First-principles data

| crystal | space group | case | method | result |
|---|---|---|---|---|
| In$_2$Ga$_3$P$_2$As$_3$ | Imm2 | +1% biaxial strain in the (001) plane | HSE06 hybrid DFT | longest Ga–X distance (X = first-shell neighbor) 2.483 Å; (001) out-of-plane strain -0.929 % |
| Ca$_2$AuGa$_3$ | Cm | -2.4% uniaxial strain along [001] | r2SCAN meta-GGA | longest Ga–X distance (X = first-shell neighbor) 3.318 Å; average transverse strain 0.485 % |
| Ga$_4$AlAs$_3$N$_2$ | C2 | at 12 GPa | HSE06 hybrid DFT | longest Ga–X distance (X = first-shell neighbor) 1.956 Å; ΔV/V -8.810 % |
| β-Ga$_2$O$_3$ | C2/m | at 15 GPa | r2SCAN meta-GGA | longest Ga–X distance (X = first-shell neighbor) 2.017 Å; ΔV/V -7.211 % |